Compound & Symmetry & Case & Functional & Remark & Result \\
\hline
PbAuO2 & P63/mmc, #194 & -1.6% uniaxial strain along [0001] & PET-MAD-S 1.6 (machine-learned potential) & - & cell volume per atom 18 A^3/atom \\
geikielite (TiMgO3) & - & +2% biaxial strain in the (0001) plane, other dimensions held & PBE & - & average nearest-neighbor distance 1.933 Å; shortest Ti–neighbor distance in the first coordination shell 1.890 Å; d_max from Ti to its first coordination shell 1.890 Å \\
Sr3HfSn2O9 & Cmmm & - & SevenNet-0 (machine-learned potential) & - & cell volume per atom 14 A^3/atom \\
Al8Cu3Rh & C2, #5 & - & MACE-MPA-0 (machine-learned potential) & - & Voigt–Reuss–Hill shear modulus 41.82 GPa; VRH Young's modulus 112.2 GPa \\
Ge2SiN4 & I-42d, #122 & - & PBE+D3 & - & calculated minimum direct band gap 2.458 eV \\
rock-salt ScN & Fm-3m, #225 & - & PBE & - & density of states within about 0.2 eV of the Fermi energy 0.021 states/eV per atom; Voigt–Reuss–Hill shear modulus 155.8 GPa; VRH Young's modulus 370.9 GPa; single-crystal elastic constant C11 389.4 GPa; single-crystal elastic constant C12 105.0 GPa; single-crystal elastic constant C44 165.5 GPa \\
YScO3 & P3m1, #156 & at 10 GPa & SevenNet-0 (machine-learned potential) & without LO-TO splitting & ω_max(Γ) 592 1/cm \\
tetragonal perovskite AgCsF3 & - & - & PBEsol & - & density of states within about 0.2 eV of the Fermi energy 0.218 states/eV per atom \\